tetragonal Pt6InGe in P4/mmm | PBEsol | formation energy: -0.34 eV per atom
VPd in Pmma | rMS-RPBEl | formation energy: -0.24 eV per atom
orthorhombic YScIn2N4 in Pmm2 | r2SCAN | formation energy: -1.01 eV per atom
orthorhombic MgGeZn2O4 in Pmm2 | rVV10 | formation energy: -1.71 eV per atom